DFT results

crystal  symmetry  theory  electron band mass [m_e]
Bi2 Cu1 S6 U1  R3, #146  r²SCAN+rVV10  2.40
Al1 Cr1 La2 S6  P2_1/c, #14  r²SCAN  1.10
Pm2 S2 Te1  P-3m1, #164  r²SCAN+rVV10  0.57
Hg2Sb3Br  C2/c  r²SCAN+rVV10  0.34
C8H6O5Zn  C2/c, #15  r²SCAN+rVV10  12.00
Mg(ClO3)2·6H2O  P21/c  r²SCAN+rVV10  4.30
Fe1 K1 O5 Pa1  C2/c, #15  r²SCAN+U  1.10
O4 Po1 Rb4  P-1, #2  r²SCAN  5.90